First-principles data

formula  symmetry  system  theory  remark  result
trigonal Ta<sub>2</sub>N  P-3m1  unsupported Ø 0.81 nm nanowire with [2-1-10] axial orientation, made, longitudinal transport at 300 K, one 12-atom Ta<sub>8</sub>N<sub>4</sub> unit per period, from projections onto atom-centered spheres  r2SCAN meta-GGA  magnetic here, unlike the bulk, perhaps spuriously  fraction of the ballistic conductance carried by undercoordinated atoms 60.0 %
Pt2Al3  P-3m1  free-standing 0.76 nm diameter [2-1-10] nanowire, 12 atoms per repeat, as Al7Pt5, 300 K, current along the wire, by projection on atomic spheres  r2SCAN meta-GGA  very sensitive to the Fermi level  fraction of the ballistic conductance carried by undercoordinated atoms 85.0 %
cubic Cu  Fm-3m  isolated 3.1 nm thick (111) slab, 15 atomic planes, ordered array of 9 O adatoms per nm² on the upper surface, at 300 K, current flow in the [10-1] direction, resolved by projecting onto atom-centered spheres  r2SCAN meta-GGA  magnetic here, unlike the bulk, perhaps spuriously; functionals differ widely on its moments  layer-resolved ballistic conductance fraction (layer 12 from the top) 6.7 %; layer-resolved ballistic conductance fraction (layer 13 from the top) 6.7 %; layer-resolved ballistic conductance fraction (layer 14 from the top) 6.5 %; layer-resolved ballistic conductance fraction (layer 15 from the top) 6.7 %
tetragonal MoSi<sub>2</sub>  I4/mmm  unsupported Ø 2.04 nm nanowire with [100] axial orientation, made, longitudinal transport at 300 K, one 78-atom Mo<sub>26</sub>Si<sub>52</sub> unit per period, from projections onto atom-centered spheres  r2SCAN meta-GGA  magnetic here, unlike the bulk, perhaps spuriously; functionals differ widely on its moments; its moments gain little, and may vanish with more k-points  fraction of the ballistic conductance carried by undercoordinated atoms 67.0 %